First-principles data

[DFT-HSE06] V_Si near the interface of SiO2 on the polar faces of 4H-SiC, 3.2 Å into 4H-SiC from interface 1 (Si face, (0001), 4H-SiC/SiO2), site bonded to 4 C (remark: one site in one model; this method missed its lab check): isotropic C-13 hyperfine coupling of the atom with the largest spin density, charge state -2 = 59.2 MHz
[rev-vdW-DF2] adlayer of Cp on Al-terminated Al3Ti(110), surface cell area 1.4 nm²: electron work function at a surface coverage of 0.7 nm⁻² = 4.23 eV, q_Bader per adsorbate (average, 0.7 nm⁻²) = -0.75 e, electron work function at a surface coverage of 1.4 nm⁻² = 4.21 eV, q_Bader per adsorbate (average, 1.4 nm⁻²) = -0.76 e, electron work function at a surface coverage of 2.1 nm⁻² = 4.24 eV, q_Bader per adsorbate (average, 2.1 nm⁻²) = -0.76 e
[r2SCAN-D4//ωB97X-D3(BJ)] EI fragmentation HfF(OH)3 + e⁻ → [OH]⁺ + HfF(OH)2 + 2e⁻ (gas phase) (remark: not checked against measurements): thermochemical threshold at 0 K = 18.55 eV
[DFT-r2SCAN] non-crystalline In–Ga–Zn oxide with [In]:[Ga]:[Zn] = 2:1:1, O atom (bonded to 2 In and 1 Ga; to 2 In, 1 Ga and 1 Zn without the defect; 3.11 Å from the defect) at an O vacancy holding one H (charge -1; as H on metal; the missing O was bonded to 2 Ga and 1 Zn; nearest metals Ga at 1.7 Å, Ga at 1.9 Å, Zn at 2.4 Å, Ga at 2.6 Å and Ga at 3.7 Å) (remark: not checked against measurements; a learned potential made the glass; the structure isn't a minimum in HSE06; metals trap two of the electrons, and in HSE06 such forms are almost never as stable as charge +1; without the cell's charged background, about 0.2 eV higher per unit of positive charge; with the core hole its sign may differ): initial-state chemical shift of the O 1s binding energy from its mean in the defect-free film = -0.03 eV, O 1s binding energy shift without final-state effects, relative to the same atom in the absence of the defect = -0.29 eV
[scalar-relativistic ωB97M-V] pair of neutral Te and Ba atoms in vacuum, lowest state identified, spin-unrestricted SCF (remark: unlike r2SCAN's): Nα − Nβ at R = 0.6 Å = 4
[r2SCAN+rVV10] a 2-atom Ag cluster on monolayer MoS2, lowest heaped or upright form: minimum Ag-Ag interatomic distance in the cluster = 2.54 Å, nearest-neighbor distance to a surface S atom = 2.51 Å, Q_Bader of the cluster = 0.13 e, Hirshfeld net spin population N↑ − N↓ of the cluster = 0.0 μB, E_adh (vs. isolated cluster at its as-adsorbed geometry, positive if bound) = 0.84 eV
[HSE06 on r2SCAN geometries] amorphous In-Zn-O with In:Zn = 5:1, O atom (bonded to 3 In; 3.70 Å from the defect) at an O vacancy (charge +2; the missing O was bonded to 2 In and 1 Zn; nearest metals In at 1.9 Å, Zn at 2.0 Å, In at 2.2 Å, In at 3.0 Å and In at 3.2 Å) (remark: such values missed their lab check; a learned potential made the glass; the structure isn't a minimum in HSE06): C_Q(¹⁷O) = 5.54 MHz
[DFT-HSE06] substitutional Hf on the Se site in freestanding 2H-WSe2 monolayer (remark: such sites, shapes and spins missed their lab check): total magnetic moment (spin only) in charge state +1 = 1 μB, shortest Hf–W bond length, charge state +1 = 2.67 Å, q_Bader(Hf), charge state +1 = 1.35 e, total magnetic moment (spin only) in charge state 0 = 0.0 μB, shortest Hf–W bond length, charge state 0 = 2.70 Å, q_Bader(Hf), charge state 0 = 1.30 e
[transition-state theory on rev-vdW-DF2//r2SCAN+rVV10] amorphous Si3N4 with 4.3 F and 4.3 NH per nm², reaction HfCl4 → HfCl3* + Cl* (opening one of the surface's Si-N bonds), 1.16 nm² cell, gas at 10 Pa (remark: this method missed its lab check on sticking probabilities; its edge-sharing tetrahedra may be unusually reactive; one patch of a glass that a learned potential made; the saddle covers only part of the step; the slab has a lower form; with estimated vibrations): log k (base 10, k in s⁻¹) for the surface reaction from the adsorbed state at 250 °C = 1.2
[DFT-PBEsol] Al monomer at a B step, the kind with triangular microfacets, on Al(111): adsorption energy difference between the foot of the step and the terrace (step minus terrace, negative if the step is favored) = -0.702 eV
[r2SCAN+rVV10] free-standing (110) slab of polar orthorhombic (Pca21) HfO2 with 8 cation layers, polar axis: c, biaxial strain: -1.5%, adsorbates: none (remark: not checked against measurements; the k-mesh can miss a band edge): ionization energy averaged over both surfaces = 5.69 eV, mean of the top- and bottom-surface EAs = 1.56 eV, computed bandgap (counting any surface states) = 4.12 eV
[r2SCAN-D4//PBE0-D3(BJ)] gas-phase reaction Be(OiPr)2 → Be(OiPr) + OiPr (remark: not checked against measurements): bond-breaking enthalpy at 298 K = 485.0 kJ/mol
[LAK] C on O's site in a stack of monoclinic HfO2(010) between TiN(001) electrodes with 7.5 more O per nm², 1.0 Å from the outermost electrode layer at interface 1, site with 1 Hf + 1 Ti nearest neighbours, areal density 9.4×10¹³ cm⁻² (remark: one site in one model; the defect moves or rebonds away from this site): number of electrons transferred from the defect to the electrode (Bader) = 1.20, Bader effective charge of the C atom (negative = electrons gained) = 0.29 e
[DD-r2SCAN] 4H-SiC (P63mc, #186), pair made of a substitutional boron impurity at the silicon site and a substitutional oxygen impurity at the carbon site, lowest-energy structure taken separately for each charge (remark: not checked against measurements): ε(+1/0) − Ev = 2.93 eV, pressure derivative of the (+1/0) level position above the valence-band maximum = 6 meV/GPa, pressure coefficient of EC − ε(+1/0) = -3 meV/GPa
[DFT-r2SCAN] non-crystalline In–Ga–Zn oxide with [In]:[Ga]:[Zn] = 1:1:4, O atom (bonded to 1 In, 1 Ga and 1 Zn; 3.72 Å from the defect) at an O vacancy holding one H (charge -1; as H on metal; the missing O was bonded to 1 Ga and 2 Zn; nearest metals Zn at 1.6 Å, Zn at 1.7 Å, Zn at 2.1 Å, Zn at 2.2 Å and Zn at 3.3 Å) (remark: such values missed their lab check; a learned potential made the glass; it may ionize in a larger cell; metals trap two of the electrons, and in HSE06 such forms are almost never as stable as charge +1; includes a lasting rearrangement of the glass): C_Q(¹⁷O) = 4.91 MHz, EFG tensor asymmetry = 0.33
[DFT-r2SCAN] GaN, tungsten interstitial defect, lowest-energy structure taken separately for each charge (remark: not checked against measurements): trace of the relaxation volume tensor for q = +2, EF at the VBM = 23.6 Å³, Ω_rel for q = +2 with EF at the conduction-band minimum = 35.0 Å³, slope of defect formation energy vs. (001) biaxial tensile strain, charge state +2, Fermi level at VBM = -315 meV/%, minimum ∂E_form/∂ε over orientations, uniaxial tension along [100] with lateral relaxation, charge state +2, Fermi level at Ev = -135 meV/%, maximum strain derivative of the defect formation energy over orientations, uniaxial tension along [100], charge state +2, Fermi level at the VBM = -92 meV/%
[optB86b-vdW on r2SCAN geometries] NiAl (Pm-3m), dissolved Au, rich limits set by the pure elements or spontaneous vacancies, ignoring other compounds (remark: the same calculation in r2SCAN missed its lab check): equilibrium activation energy for diffusion by the Al vacancy mechanism, relative to its most stable site (Ni-rich limit) = 2.92 eV, activation energy for Al-vacancy-mediated diffusion at equilibrium under Al-rich conditions, referenced to the most stable site = 5.02 eV
[PBE0-D3(BJ)//ωB97X-D3(BJ)] WCl3(OH) → WCl3 + OH (gas phase) (remark: not checked against measurements): 0 K bond dissociation energy = 4.09 eV
[scalar-relativistic r2SCAN] pair of neutral C and Ti atoms in vacuum, lowest state identified, spin-unrestricted SCF (remark: spin-contaminated, so the true ground state's may differ): Nα − Nβ at R = 0.125 Å = 0.00, Nα − Nβ at R = 0.15 Å = 0.00, Nα − Nβ at R = 0.2 Å = 0.00, Nα − Nβ at R = 0.25 Å = 0.00, Nα − Nβ at R = 0.3 Å = 0.00, Nα − Nβ at R = 0.35 Å = 0.00
[B2GP-PLYP-D3(BJ)//ωB97X-D3(BJ)] the gas-phase dissociative electron attachment e⁻ + MoCl4(OtBu) → MoCl4⁻ + OtBu (remark: not checked against measurements): thermochemical threshold at 0 K = 0.16 eV
[RPBE//rev-vdW-DF2] loss of one H atom from adsorbed CH2NH to the surface, forming CH2N* and H*, on Si-terminated WSi2(112) in the tetragonal phase (remark: not checked against measurements): energy of reaction with all species adsorbed separately = -0.19 eV
[HSE06 on r2SCAN+rVV10 geometries] layered hexagonal (held flat) GaN with Ca on 12.5% of the cation sites and Si on 12.5% of the cation sites, stress-free, one quasi-random Ga36Ca6Si6N48 cell (remark: not checked against measurements): energy difference from the wurtzite phase, E − E_wurtzite = 420.7 meV per formula unit
[DFT-HSE06] ferroelectric orthorhombic ZrO2, substitutional antimony impurity at the zirconium site (remark: this method missed its lab check): highest stable defect charge state = 1 e, minimum stable charge q_min = -1 e
[rev-vdW-DF2] adsorbed H atom on the Si-terminated CoSi2(111) surface precovered with 5.4 SiCl/nm², surface cell area 1.12 nm²: shortest adsorbate-to-substrate H–Co bond distance = 1.61 Å, shortest adsorbate-to-substrate H–Si bond distance = 1.72 Å